Simulation summary

- Mg5In [R32], (0001) surface: RPBE RPBE adsorption energy of H 0.05 eV
- CrCo5(100) [Amm2], slab: large: RPBE RPBE adsorption energy of H -0.56 eV, RPBE adsorption energy of S -2.24 eV, ΔE_H* − ΔE_S* (RPBE) 1.68 eV
- Ba2Ti3O8(31-1) [C2/m]: RPBE RPBE adsorption energy of H 0.55 eV
- Ni5Ga2Sb [I4/mmm], (114) surface, slab: large: RPBE RPBE adsorption energy of H -0.566 eV
- La2Ni4ZnSb3(112) [P-4m2]: RPBE RPBE adsorption energy of H -0.496 eV
- Tl7Bi [I4/mmm]: RPBE (remark: relaxed again to a c axis 11% longer than its try's) RPBE adsorption energy of H 0.66 eV
- Sr3Pd4In4 [Immm]: RPBE RPBE adsorption energy of H -0.18 eV
- Nb5Ga4 [P63/mcm], (10-10) surface: RPBE RPBE adsorption energy of H -1.09 eV, RPBE adsorption energy of N -2.28 eV, ΔE_H* − ΔE_N* (RPBE) 1.187 eV
- MnNi9Ga2(113) [P4/mmm]: RPBE RPBE adsorption energy of H -0.61 eV
- Fe5SiB2(001) [I4/mcm]: RPBE RPBE adsorption energy of H -0.23 eV, RPBE adsorption energy of S -2.02 eV, ΔE_H* − ΔE_S* (RPBE) 1.79 eV
- Ni4AuAl3 [P4/mmm], (112) surface: RPBE RPBE adsorption energy of H -0.37 eV
- MnFe5Ge3(0001) [P-31m]: RPBE RPBE adsorption energy of H -0.08 eV, RPBE adsorption energy of Cl -1.23 eV, ΔE_H* − ΔE_Cl* (RPBE) 1.14 eV
- Tm2Ni4Ga3 [Cmce]: RPBE RPBE adsorption energy of H -0.72 eV, adsorption energy of CO calculated with the RPBE functional -1.709 eV, E_ads(H) − E_ads(CO) (RPBE) 0.99 eV
- Na3ZnSb3(20-1) [C2/m]: RPBE (remark: relaxed again to a volume 10% larger than its try's) RPBE adsorption energy of H 0.34 eV, adsorption energy of OH calculated with the RPBE functional 0.12 eV, E_ads(H) − E_ads(OH) (RPBE) 0.22 eV
- IrWO6(001) [P2_1/c]: RPBE (remark: relaxed again into space group Fm-3m, with a volume 8% larger than its try's) RPBE adsorption energy of H -1.49 eV
- Pd2Cu3(110) [P4/mmm]: RPBE RPBE adsorption energy of H -0.358 eV
- PtGa(111) [P4/mmm]: RPBE (remark: relaxed again into space group Pm-3m) RPBE adsorption energy of H 0.00 eV, RPBE adsorption energy of S -0.194 eV, ΔE_H* − ΔE_S* (RPBE) 0.19 eV
- KCu9Si4 [I4/mcm], (001) surface: RPBE RPBE adsorption energy of H -0.10 eV, adsorption energy of OH calculated with the RPBE functional -0.02 eV, E_ads(H) − E_ads(OH) (RPBE) -0.08 eV
- Hf2ZrN2(01-15) [R-3m]: RPBE RPBE adsorption energy of H -1.218 eV
- Sm3Hg5Cd(10-10) [P6_3/mcm]: RPBE RPBE adsorption energy of H -0.40 eV
- Ti3InO [Cmcm], (130) surface: RPBE RPBE adsorption energy of H -0.81 eV
- LaMn2Ge2(103) [I4/mmm]: RPBE RPBE adsorption energy of H 0.03 eV, RPBE adsorption energy of N 0.17 eV, ΔE_H* − ΔE_N* (RPBE) -0.14 eV
- MnCo5Ge3(10-10) [P6_3/mcm]: RPBE RPBE adsorption energy of H -0.44 eV, adsorption energy of OH calculated with the RPBE functional 0.19 eV, E_ads(H) − E_ads(OH) (RPBE) -0.62 eV
- CaAg6Si2(112) [P4/mmm]: RPBE RPBE adsorption energy of H -0.33 eV, adsorption energy of CO calculated with the RPBE functional -0.39 eV, E_ads(H) − E_ads(CO) (RPBE) 0.07 eV
- ZrPd5Te(001) [P4/mmm]: RPBE RPBE adsorption energy of H -0.17 eV, RPBE adsorption energy of S -0.501 eV, ΔE_H* − ΔE_S* (RPBE) 0.33 eV
- Nb5Sb4(110) [I4/m]: RPBE RPBE adsorption energy of H 0.31 eV
- Sc5Zr4N10(010) [C2/m]: RPBE RPBE adsorption energy of H -0.52 eV
- HfZr2Bi3(010) [Cmcm], slab: large: RPBE RPBE adsorption energy of H -0.708 eV
- Zr5O2N(311) [C2/c]: RPBE RPBE adsorption energy of H -1.07 eV
- Mn5SiB2(001) [I4/mcm], slab: large: RPBE RPBE adsorption energy of H -0.42 eV, RPBE adsorption energy of S -2.39 eV, ΔE_H* − ΔE_S* (RPBE) 1.96 eV
- Cu3Au4(001) [I4/mmm]: RPBE (remark: relaxed again to a c axis 8% longer than its try's) RPBE adsorption energy of H 0.25 eV
- Y3MgZn4(110) [P4/mmm]: RPBE RPBE adsorption energy of H -0.62 eV, adsorption energy of OH calculated with the RPBE functional -2.01 eV, E_ads(H) − E_ads(OH) (RPBE) 1.38 eV